Ti2Ir2SiGe (space group P-6m2) was studied in PET-OMat-S (machine-learned potential), where its formation energy equals -0.8 eV per atom.
Within B3PW91, Ag2Se2SiTe (space group Cmc2_1) is found to have an onset of strong absorption (10 per μm) of 2.747 eV, a reflectance at 589 nm of 25.56 %, a refractive index at 589 nm of 3.045, an extinction coefficient at 589 nm of 0.017, a refractive index at 193 nm of 2.156 and an extinction coefficient at 193 nm of 1.844.
Within DFT-PBEsol, MnFePtNi3 (space group Pmmm) (2 + 2 superlattice) is found to have a density of states within about 0.4 eV of the Fermi level of 1.224 states/eV per atom, a spin polarisation near the Fermi level of -15.67 % and a largest spin moment on one atom of 3.285 μB.
Within DFT (LDA), As2Nb2SiSn (space group P-4m2) (1 + 1 superlattice) is found to have a density of states within about 0.4 eV of the Fermi level of 0.308 states/eV per atom.
alpha-cristobalite GeO2 was studied in DFT-PBEsol, where its hole mass (harmonic mean over directions) equals 2.705 m_e.
Within DFT-r2SCAN, As4BaSrZr2 (space group P-3m1) (2 + 2 superlattice) is found to have a volume of 26 Å³ per atom.
A free-standing 2D crystal of S2Sb2Te (two layers, parallel, S over Sb) was studied in HSE12s, where its calculated band gap equals 1.4 eV.
Ba2Ir3Pt (space group R-3m) was studied in SOGGA, where its volume equals 20 Å³ per atom.